Calculated properties

Formula & Symmetry & Case & Functional & Result \\
\hline
CaMg14ZnO16 & I4/mmm & temperature: 300, grain: 20, mass of: Ca, mass: 87.6 & Boltzmann equation in r2SCAN, with Ca's mass set to 87.6 & four-phonon scattering fraction for heat-carrying modes at 300 K from the Boltzmann transport equation with r2SCAN and an altered atomic mass for one element 6.6 %; phonon MFP at 50% κL accumulation at 300 K from the r2SCAN BTE with the atomic mass of one element modified 147.0 nm; BTE-calculated LTC along the a axis at 300 K using r2SCAN with one element assigned a different mass 16.12 W/m·K; b-axis lattice thermal conductivity at 300 K (BTE, r2SCAN) with the atomic mass of one element changed 16.12 W/m·K; lattice thermal conductivity along the c axis at 300 K (BTE, r2SCAN, one element's mass modified) 16.50 W/m·K; average lattice thermal conductivity at 300 K for a grain size of 20 nm (BTE, r2SCAN, atomic mass of one element modified) 5.06 W/m·K \\
Ga8SbP7 & F-43m & temperature: 300, mass of: Sb, mass: 31.0 & Boltzmann equation in r2SCAN, with Sb's mass set to 31 & four-phonon scattering fraction for heat-carrying modes at 300 K from the Boltzmann transport equation with r2SCAN and an altered atomic mass for one element 11.8 %; phonon MFP at 50% κL accumulation at 300 K from the r2SCAN BTE with the atomic mass of one element modified 557.4 nm; BTE-calculated LTC along the a axis at 300 K using r2SCAN with one element assigned a different mass 55.80 W/m·K; b-axis lattice thermal conductivity at 300 K (BTE, r2SCAN) with the atomic mass of one element changed 55.80 W/m·K; lattice thermal conductivity along the c axis at 300 K (BTE, r2SCAN, one element's mass modified) 55.80 W/m·K \\
InAl7As8 & F-43m & temperature: 300, mass of: In, mass: 27.0 & Boltzmann equation in r2SCAN+rVV10, with In's mass set to 27 & four-phonon scattering fraction for heat-carrying modes at 300 K from the Boltzmann transport equation with r2SCAN and an altered atomic mass for one element 15.9 %; phonon MFP at 50% κL accumulation at 300 K from the r2SCAN BTE with the atomic mass of one element modified 377.7 nm; BTE-calculated LTC along the a axis at 300 K using r2SCAN with one element assigned a different mass 60.65 W/m·K; b-axis lattice thermal conductivity at 300 K (BTE, r2SCAN) with the atomic mass of one element changed 60.65 W/m·K; lattice thermal conductivity along the c axis at 300 K (BTE, r2SCAN, one element's mass modified) 60.65 W/m·K \\
MgZn2Te3 & Cc & temperature: 300, mass of: Mg, mass: 65.4 & Boltzmann equation in r2SCAN, with Mg's mass set to 65.4 & four-phonon scattering fraction for heat-carrying modes at 300 K from the Boltzmann transport equation with r2SCAN and an altered atomic mass for one element 17.0 %; phonon MFP at 50% κL accumulation at 300 K from the r2SCAN BTE with the atomic mass of one element modified 271.1 nm; BTE-calculated LTC along the a axis at 300 K using r2SCAN with one element assigned a different mass 11.17 W/m·K; b-axis lattice thermal conductivity at 300 K (BTE, r2SCAN) with the atomic mass of one element changed 10.38 W/m·K; lattice thermal conductivity along the c axis at 300 K (BTE, r2SCAN, one element's mass modified) 10.95 W/m·K \\
Mg6SeS5 & C2/m & temperature: 300, grain: 20, mass of: Se, mass: 32.1 & Boltzmann equation in r2SCAN, with Se's mass set to 32.1 & four-phonon scattering fraction for heat-carrying modes at 300 K from the Boltzmann transport equation with r2SCAN and an altered atomic mass for one element 15.4 %; phonon MFP at 50% κL accumulation at 300 K from the r2SCAN BTE with the atomic mass of one element modified 24.3 nm; BTE-calculated LTC along the a axis at 300 K using r2SCAN with one element assigned a different mass 9.84 W/m·K; b-axis lattice thermal conductivity at 300 K (BTE, r2SCAN) with the atomic mass of one element changed 9.02 W/m·K; lattice thermal conductivity along the c axis at 300 K (BTE, r2SCAN, one element's mass modified) 9.92 W/m·K; average lattice thermal conductivity at 300 K for a grain size of 20 nm (BTE, r2SCAN, atomic mass of one element modified) 4.69 W/m·K \\
Mg2HgSe3 & Cc & temperature: 300, mass of: Mg, mass: 200.6 & Boltzmann equation in r2SCAN+rVV10, with Mg's mass set to 200.6 & four-phonon scattering fraction for heat-carrying modes at 300 K from the Boltzmann transport equation with r2SCAN and an altered atomic mass for one element 34.5 %; phonon MFP at 50% κL accumulation at 300 K from the r2SCAN BTE with the atomic mass of one element modified 35.6 nm; BTE-calculated LTC along the a axis at 300 K using r2SCAN with one element assigned a different mass 1.69 W/m·K; b-axis lattice thermal conductivity at 300 K (BTE, r2SCAN) with the atomic mass of one element changed 1.52 W/m·K; lattice thermal conductivity along the c axis at 300 K (BTE, r2SCAN, one element's mass modified) 1.78 W/m·K \\
Cu2SiTe3 & Cc & temperature: 300, mass of: Cu, mass: 9.0 & Boltzmann equation in r2SCAN+rVV10, with Cu's mass set to 9 & four-phonon scattering fraction for heat-carrying modes at 300 K from the Boltzmann transport equation with r2SCAN and an altered atomic mass for one element 15.0 %; phonon MFP at 50% κL accumulation at 300 K from the r2SCAN BTE with the atomic mass of one element modified 170.7 nm; BTE-calculated LTC along the a axis at 300 K using r2SCAN with one element assigned a different mass 17.90 W/m·K; b-axis lattice thermal conductivity at 300 K (BTE, r2SCAN) with the atomic mass of one element changed 16.21 W/m·K; lattice thermal conductivity along the c axis at 300 K (BTE, r2SCAN, one element's mass modified) 16.66 W/m·K \\
MgCd2Te3 & Cc & temperature: 300, grain: 20, mass of: Mg, mass: 112.4 & Boltzmann equation in r2SCAN+rVV10, with Mg's mass set to 112.4 & four-phonon scattering fraction for heat-carrying modes at 300 K from the Boltzmann transport equation with r2SCAN and an altered atomic mass for one element 29.1 %; phonon MFP at 50% κL accumulation at 300 K from the r2SCAN BTE with the atomic mass of one element modified 133.2 nm; BTE-calculated LTC along the a axis at 300 K using r2SCAN with one element assigned a different mass 4.47 W/m·K; b-axis lattice thermal conductivity at 300 K (BTE, r2SCAN) with the atomic mass of one element changed 4.27 W/m·K; lattice thermal conductivity along the c axis at 300 K (BTE, r2SCAN, one element's mass modified) 4.55 W/m·K; average lattice thermal conductivity at 300 K for a grain size of 20 nm (BTE, r2SCAN, atomic mass of one element modified) 1.24 W/m·K \\
ordered Cd0.125Zn0.875O & P3m1 & temperature: 300, mass of: Cd, mass: 24.3 & Boltzmann equation in r2SCAN, with Cd's mass set to 24.3 & four-phonon scattering fraction for heat-carrying modes at 300 K from the Boltzmann transport equation with r2SCAN and an altered atomic mass for one element 11.5 %; phonon MFP at 50% κL accumulation at 300 K from the r2SCAN BTE with the atomic mass of one element modified 87.8 nm; BTE-calculated LTC along the a axis at 300 K using r2SCAN with one element assigned a different mass 19.55 W/m·K; b-axis lattice thermal conductivity at 300 K (BTE, r2SCAN) with the atomic mass of one element changed 19.55 W/m·K; lattice thermal conductivity along the c axis at 300 K (BTE, r2SCAN, one element's mass modified) 22.36 W/m·K \\
ordered Mg0.125Zn0.875O & P3m1 & temperature: 300, mass of: Mg, mass: 40.1 & Boltzmann equation in r2SCAN, with Mg's mass set to 40.1 & four-phonon scattering fraction for heat-carrying modes at 300 K from the Boltzmann transport equation with r2SCAN and an altered atomic mass for one element 10.4 %; phonon MFP at 50% κL accumulation at 300 K from the r2SCAN BTE with the atomic mass of one element modified 152.3 nm; BTE-calculated LTC along the a axis at 300 K using r2SCAN with one element assigned a different mass 30.85 W/m·K; b-axis lattice thermal conductivity at 300 K (BTE, r2SCAN) with the atomic mass of one element changed 30.85 W/m·K; lattice thermal conductivity along the c axis at 300 K (BTE, r2SCAN, one element's mass modified) 37.23 W/m·K \\
ordered Mg0.2Zn0.8Te & P3m1 & temperature: 300, mass of: Mg, mass: 65.4 & Boltzmann equation in r2SCAN+rVV10, with Mg's mass set to 65.4 & four-phonon scattering fraction for heat-carrying modes at 300 K from the Boltzmann transport equation with r2SCAN and an altered atomic mass for one element 21.8 %; phonon MFP at 50% κL accumulation at 300 K from the r2SCAN BTE with the atomic mass of one element modified 267.9 nm; BTE-calculated LTC along the a axis at 300 K using r2SCAN with one element assigned a different mass 11.23 W/m·K; b-axis lattice thermal conductivity at 300 K (BTE, r2SCAN) with the atomic mass of one element changed 11.23 W/m·K; lattice thermal conductivity along the c axis at 300 K (BTE, r2SCAN, one element's mass modified) 7.07 W/m·K \\
ordered AlSb0.125As0.875 & F-43m & temperature: 300, mass of: Sb, mass: 74.9 & Boltzmann equation in r2SCAN, with Sb's mass set to 74.9 & four-phonon scattering fraction for heat-carrying modes at 300 K from the Boltzmann transport equation with r2SCAN and an altered atomic mass for one element 14.0 %; phonon MFP at 50% κL accumulation at 300 K from the r2SCAN BTE with the atomic mass of one element modified 428.2 nm; BTE-calculated LTC along the a axis at 300 K using r2SCAN with one element assigned a different mass 70.91 W/m·K; b-axis lattice thermal conductivity at 300 K (BTE, r2SCAN) with the atomic mass of one element changed 70.91 W/m·K; lattice thermal conductivity along the c axis at 300 K (BTE, r2SCAN, one element's mass modified) 70.91 W/m·K \\